Computed values

With HSE06+D3, we obtain for TlTaO4 (I41/a) a theoretical E$_{gap}$ of 3.2 eV. Calculations on ordered Ba$_{0.5}$Sr$_{0.5}$NbO$_3$ (P4/mmm) with DFT (r2SCAN) yield a cell volume per atom of 13 A^3/atom. Calculations on LiFe$_4$As$_4$ (P4mm) with DFT (r2SCAN) yield a cell volume per atom of 20 A^3/atom. Calculations on ordered K$_{0.5}$Na$_{0.5}$ZnP (P$\bar{3}$m1) with DFT (r2SCAN) yield a cell volume per atom of 22 A^3/atom. With DFT (r2SCAN), we obtain for TlCrBr$_3$ (C2/c) a highest magnetic moment on any atom of 3.51 μ_B, a spontaneous magnetization of 0.00 T and a ferromagnetic stabilization energy relative to the lowest competing magnetic order of -26 meV per magnetic atom. With DFT (r2SCAN), we obtain for GdFe$_6$Al$_6$ (Immm) a cell volume per atom of 14 A^3/atom. Calculations on KPdI$_4$ (Pmmm) with r2SCAN+rVV10 yield a formation energy from the elements of -0.5 eV atom⁻¹. Calculations on Mg3SiO5 (R-3) with DFT (r2SCAN) yield a magnetization M of 0.0 μB/atom. Calculations on Be$_2$(CO$_3$)F$_2$ (Cmm2) with DFT (r2SCAN) yield a formation energy from the elements of -2.6 eV atom⁻¹. With DFT (PBE), we obtain for RbICl (C2/m) a formation energy from the elements of -1.3 eV atom⁻¹. With r2SCAN+rVV10, we obtain for BaZnSbF (P4/nmm) a formation energy from the elements of -2.0 eV atom⁻¹. With DFT (r2SCAN), we obtain for Lu$_{10}$Mn$_{12}$CuC$_{18}$ (R3m) (remark: the magnetic order is undecided) a highest magnetic moment on any atom of 1.53 μ_B, a spontaneous magnetization of 0.02 T and an absolute spin polarisation at the Fermi level of 57 %. With DFT (r2SCAN), we obtain for Er2Rh3Zn (P-3m1) (remark: 4f moments left out) a magnetization M of 0.0 μB/atom. With DFT (r2SCAN), we obtain for La$_2$AuZn$_2$Si (P$\bar{6}$m2) a formation energy from the elements of -0.7 eV atom⁻¹. With DFT (r2SCAN), we obtain for manganese diselenide (Pnnm) a spin polarisation of the current along its most favourable direction of 39 %, a maximum altermagnetic splitting ΔE$_{max}$ of 0.34 eV, a mean altermagnetic band splitting of 0.071 eV and a stabilization energy of the best altermagnetic state over the best non-altermagnetic state of 27.5 meV per magnetic atom. Calculations on Co3RhN (Pm-3m) with DFT (r2SCAN) yield a highest magnetic moment on any atom of 1.79 μ_B, a spontaneous magnetization of 1.44 T, an absolute spin polarisation at the Fermi level of 85 % and a ferromagnetic stabilization energy relative to the lowest competing magnetic order of 86 meV per magnetic atom. With r2SCAN+U, we obtain for CrVO3 (R32) a ρ$_{calc}$ of 5.04 g/cm^3 and a decomposition energy ΔE$_d$ (compound minus competing phases) of 3 meV per atom. Calculations on Li$_2$Sr$_2$MnO$_4$F$_3$ (P$\bar{4}$2$_1$m) with r2SCAN+U yield a highest magnetic moment on any atom of 1.57 μ_B, a spontaneous magnetization of 0.00 T and a ferromagnetic stabilization energy relative to the lowest competing magnetic order of -1 meV per magnetic atom. Calculations on TiFeSb (P4/nmm) with r2SCAN+rVV10 yield a cell volume per atom of 17 A^3/atom. With r2SCAN+rVV10, we obtain for anti-K2NiF4-type Ca$_4$As$_2$O a magnetization M of 0.0 μB/atom. Calculations on Pa$_2$Rh$_6$B (P4/mmm) with DFT (r2SCAN) yield a magnetization M of 0.0 μB/atom. With DFT (r2SCAN), we obtain for hexagonal URu3B2 (P6/mmm, No. 191) a ρ$_{calc}$ of 12.09 g/cm^3, an E$_{coh}$ per atom of 6.65 eV atom⁻¹ and a DOS(E$_F$) of 0.54 per eV per atom. Calculations on Ni$_3$AlO$_3$N (Pm$\bar{3}$m) with DFT (r2SCAN) yield a ρ$_{calc}$ of 6.26 g/cm^3, a decomposition energy ΔE$_d$ (compound minus competing phases) of 377 meV per atom and an E$_{coh}$ per atom of 4.95 eV atom⁻¹. With DFT (PBE), we obtain for Sm$_3$O$_4$Br (Cmcm) (remark: 4f moments left out) a magnetization M of 0.0 μB/atom.